First-principles data

Formula; Space group; Case; experiment; Functional; Remark; Result
Ga4HfO8; C2/m; -; -; PBE0@PBE; -; calculated Eg 5.39 eV
CuSbTe2; Pmn21; -; -; PBE+D3(BJ); -; "ρ_calc 7.538 g/cc; average nearest-neighbor distance 2.877 angstrom; a 3.792 angstrom; b lattice parameter 13.03 angstrom; lattice parameter c 3.926 angstrom; mean first-shell distance ⟨R⟩ for the Te site 2.882 angstrom"
LiCo2GaO4; C2/m; +1% biaxial strain in the (001) plane; -; PBEsol; -; "ΔE vs. the undeformed cell 1.134 meV per atom; mean biaxial stress (tension positive) 2.035 GPa"
Al3PAs2; P3m1, no. 156; (0001) plane strained biaxially by -1.2%; -; HSE06; -; calculated minimum vertical band gap 3.115 eV
MgMoO4 (magnesium molybdate); I41/amd, no. 141; -; -; TPSS; -; CBM effective mass 1.56 m_e
CdZnTiSe4; I-4, no. 82; (001) plane strained biaxially by -1.5%; -; PBEsol; -; volume per atom 24.9 Å³/atom
VPO4F; C2/c, no. 15; -; -; PBE+U; -; volume per atom 12.3 Å³/atom
K2TaNbO6; R3m; +2.25% biaxial strain in the (0001) plane; -; PBE; -; "ΔE vs. the undeformed cell 10.29 meV per atom; mean biaxial stress (tension positive) 5.526 GPa"
Ti2SiGe3; P3m1, no. 156; -; -; PBEsol; -; volume per atom 19.0 Å³/atom
BiTiO3; R3m, no. 160; -; -; SevenNet-0 (machine-learned potential); -; volume per atom 13.1 Å³/atom
HfZrS2Se2; P-3m1; +1% uniaxial strain along [1-100]; -; PBE+D3(BJ); -; volume per atom 23.1 Å³/atom
NaCl-type strontium telluride; -; -1% [111] uniaxial strain; "unstrained SrTe (rock salt, Fm-3m): a = 6.65 Å; unstrained SrTe (rock-salt, Fm-3m): density 4.83 g/cm³"; PBE; -; "a 6.715 angstrom; ρ_calc 4.722 g/cc; average nearest-neighbor distance 3.357 angstrom; shortest Sr–X distance (X in the first shell) 3.357 angstrom; distance from strontium to the furthest atom in its first coordination sphere 3.357 angstrom; avg. transverse strain εT 0.307 %"
Ir3Ni5; Cmm2, no. 35; -; -; PBEsol; -; "average nearest-neighbor distance 2.493 angstrom; a 5.191 angstrom; b lattice parameter 7.243 angstrom; lattice parameter c 5.067 angstrom; mean distance d_avg of the 12 nearest atoms from the Ni site 2.559 angstrom"
HfGeSi2O8; I-4m2; -; -; PBE; -; harmonic average of the effective mass of holes over crystal directions 2.148 m_e
cubic potassium antimonide; -; at p = 3 GPa; -; PBE; -; lowest optical phonon frequency at Γ (imaginary shown as negative) 83.31 cm-1
Pt4GeSi; Pmn21; -; -; SevenNet-0 (machine-learned potential); doubtful: it relaxed to a cell whose proportions differ from the given one's by over 8%; lowest optical phonon frequency at Γ (imaginary shown as negative) 24.65 cm-1